Calculations on Hg4S5Se3Zn4 [Cm, #8] (+3% uniaxial strain parallel to [100]) with r²SCAN yield an elastic strain energy of 4.182 meV/atom and a σ_uniaxial (tensile > 0) of 1.996 GPa. With rSCAN, we obtain for ordered Hg0.5Zn0.5Te [R-3m, #166] a density of electronic states g(E) within roughly 0.2 eV on either side of the Fermi level of 0.562 states/eV per atom and a mean magnitude of the group velocity on the Fermi surface of 5.972 10⁵ m/s. With GGA-PBEsol, we obtain for ordered In0.5Ga0.5Sb [P3m1, #156] a density of 5.649 g/cm3, an average nearest-neighbor distance ⟨dNN⟩ of 2.695 Å, an a-axis length of 4.447 Å, a lattice constant c of 7.346 Å and an average Sb-site bond length (4 nearest neighbors) of 2.736 Å. With GGA-PBEsol, we obtain for MgZnO2 [R3m] (+2.4% biaxial strain in the (0001) plane) a strain along the (0001) plane normal of -1.776 %. Calculations on Ga2Ge4O11 [P-1, #2] with MACE-MPA-0+D3(BJ) (machine-learned potential) yield a lowest optical-branch frequency at the BZ center (negative for an imaginary mode) of -113.8 1/cm. With MACE-MPA-0+D3(BJ) (machine-learned potential), we obtain for GaInO6Sc2 [R3, #146] a bulk modulus B0 of 169 GPa. Calculations on cubic O3RuSr [Pm-3m, #221] with GGA-PBEsol yield a density of 6.577 g/cm3, an average nearest-neighbor distance ⟨dNN⟩ of 2.117 Å, an a-axis length of 3.910 Å and an average Ru-site bond length (6 nearest neighbors) of 1.955 Å. In the lab, O3RuSr (orthorhombic, Pnma) shows a density of 6.484 g/cm³. Calculations on a two-dimensional structure of Al2Ge2S5 with GGA-PBE yield an IP of 5.4 eV.